Calculated properties

formula; space group; system; theory; result
tantalum germanide (TaGe); No. 198; Fᵢ center; r²SCAN; "binding energy of a single interstitial F atom 0.98 eV; relaxation volume Ω_rel of an interstitial fluorine atom 10.0 Å^3; M_tot(host cell + one F atom) − M_tot(host cell) 0.00 μ_B"
barium lead titanium oxide (BaPbTi₂O₆); No. 38; -; r²SCAN; "density 6.82 g/cm^3; energy relative to the most stable decomposition products 3 meV atom⁻¹; atomization energy per atom 6.09 eV per atom"
K2PdAs2; Cmcm; (100) surface; r2SCAN+rVV10; E_surf 0.50 J m⁻²
RbSbSe₂; No. 15; neutral Va_Sb center; r2SCAN+rVV10; net moment change per monovacancy (ΔM_vac) 1 μ_B
NbNi₄ intermetallic; No. 87; (110) slab, non-spin-polarized; r²SCAN; E_surf 2.68 J m⁻²
Ti3Se3S; P63/m; -; r²SCAN; average volume per atom 20.7 A^3/atom
lanthanum bismuth selenide (La₄Bi₃Se); No. 13; -; r2SCAN+rVV10; average volume per atom 34.3 A^3/atom
brannerite-type V₂CdO₆; -; -; r²SCAN; computed band gap 2.56 eV
Na4HfSe4; P42/nmc; -; r2SCAN+rVV10; computed band gap 2.89 eV
calcium mercury selenide (Ca₃Hg₂Se₅); No. 119; -; r2SCAN+rVV10; net spin moment 0.00 Bohr magnetons per atom
barium niobium oxide (Ba₄Nb₂O₉); No. 176; -; r²SCAN; "separation between the STH level and the top of the valence band 2.45 eV; self-trapping energy of the hole polaron 0.913 eV"
titanium vanadium germanide (Ti₄V₂Ge₅); No. 72; -; r²SCAN; "shear modulus G 107 GPa; E-modulus 261 GPa"